Calculated properties

La2Ir2Cu (Immm) / PET-MAD-S 1.6 (machine-learned potential) / average volume per atom: 20.9 Å^3/atom
Hf6In2N (P-3m1) / mBEEF / average volume per atom: 19.0 Å^3/atom
Sc3Zn2Ga (P-3m1) / DFT-r2SCAN / average volume per atom: 18.5 Å^3/atom
MnP-type MoAs / optB88-vdW / average volume per atom: 16.9 Å^3/atom
Ir2Ni12CuAg (Cmmm) / DFT-r2SCAN / average volume per atom: 11.6 Å^3/atom
SnNi2Se3 (P-3m1) / SevenNet-l3i5 (machine-learned potential) / average volume per atom: 20.4 Å^3/atom
Ba3OsRu2Rh3P6 (F222) / PET-MAD-S 1.6 (machine-learned potential) / average volume per atom: 20.1 Å^3/atom
Sr3PtIn3Sn2 (P-62m) / DFT-r2SCAN / average volume per atom: 27.8 Å^3/atom
ordered InP0.25As0.25Sb0.5 (Amm2) / DFT-PBEsol / average volume per atom: 30.6 Å^3/atom
CaZr5N6 (C2/m) / DFT-PBEsol / average volume per atom: 12.0 Å^3/atom
LaRuIrP2 (I-4m2) / MACE-MPA-0 (machine-learned potential) / average volume per atom: 18.0 Å^3/atom
Zr2TiN (Immm) / PET-OMAD-S (machine-learned potential) / average volume per atom: 16.5 Å^3/atom
U2PN2 (I4/mmm) / SevenNet-l3i5 (machine-learned potential) / average volume per atom: 16.4 Å^3/atom
Y2Pt2Ga3 (P-1) / DFT-r2SCAN / average volume per atom: 18.9 Å^3/atom
Ta4TiWMo10 (Cmmm) / TM / average volume per atom: 16.1 Å^3/atom
SrS2 (C2/c) / MACE-MPA-0 (machine-learned potential) / average volume per atom: 26.3 Å^3/atom
ordered AlTe0.75S0.25 (Pm-3m) / DFT-PBEsol / average volume per atom: 22.7 Å^3/atom
In3Al6BC2 (C2/m) / DFT-PBEsol / average volume per atom: 16.6 Å^3/atom
Ti2NbRh3 (P4/mmm) / PET-MAD-S 1.6 (machine-learned potential) / average volume per atom: 15.1 Å^3/atom
YCu2P2 (P4/nmm) / PET-OMat-S (machine-learned potential) / average volume per atom: 15.7 Å^3/atom
AlPSe3 (R3) / r2SCAN+D3(BJ) / average volume per atom: 22.6 Å^3/atom
ordered Zn0.5Cd0.5SnO3 (R32) / MACE-MPA-0 (machine-learned potential) / average volume per atom: 12.3 Å^3/atom
Ba3Pb5Si4O16 (Pm) / DFT-PBEsol / average volume per atom: 15.8 Å^3/atom
Ti3Pd3GeSi2 (Imm2) / DFT-r2SCAN / average volume per atom: 16.9 Å^3/atom